Simulation summary

Within r2SCAN on HSE06 geometries, an oxygen divacancy (V$_\text{O}$–V$_\text{O}$) in hexagonal lanthanum sesquioxide (charge -2, spin 1, on the O site with 6 La at a mean 2.73 Å and the O site with 4 La at a mean 2.39 Å, about Cs symmetry, nucleus: La with 6 O at 2.38 to 2.85 Å, 3.69 Å from the atom with the most spin) is found to have a local spin population from Voronoi analysis of 0.077 electrons. Within DFT-LDA, wurtzite AlN with Sc on 8.33% of the cation sites ((0001) film at +3% biaxial strain, one quasi-random Al44Sc4N48 cell, uniform polarization reversal through the layered hexagonal structure) is found to have a half of the polarisation reversal 2P_s along the c-axis of 112.9 μC/cm².